the gas-phase reaction Rh(acac)(C2H4)2 + H2 → RhH(C2H4)2 + Hacac, acac: acetylacetonato by r²SCAN-D4//PBE0-D3(BJ) (remark: not checked against measurements; the saddle lies below the separated products; oxidative addition wasn't searched) -> ΔH^‡ at 298 K for one step, referenced to isolated reactants 113.2 kJ/mol
InMe2(OiPr) adsorbed on hydroxylated α-Al2O3(0001), with 15.3 bridging OH per nm², coverage 0.73 per nm², intact by RPBE-D3//r²SCAN+rVV10 (remark: not checked against measurements; counts from the monomer, though the vapour can be largely dimers) -> electronic adsorption energy ΔE_ads, exothermic negative -1.76 eV
gas-phase dissociation c-C4HF7 → C4HF6 (SMILES F[C]1C(F)C(F)(F)C1(F)F) + F, parent molecule: heptafluorocyclobutane by B2GP-PLYP-D3(BJ)//ωB97X-D3(BJ) (remark: not checked against measurements) -> D_0 4.82 eV
niobium arsenide (I41md), free-standing (001) nanofilm (thickness 1.18 nm), thickness: 8 atomic layers, termination: asymmetric (Nb on top), adsorbate: N (ordered, top side only), coverage: 8.3 atoms/nm² by r2SCAN -> relaxed interlayer spacing d_1,2 (layers numbered from the top) 1.217 Å, relaxed interlayer spacing d_2,3 (layers numbered from the top) 1.919 Å, relaxed interlayer spacing d_3,4 (layers numbered from the top) 0.986 Å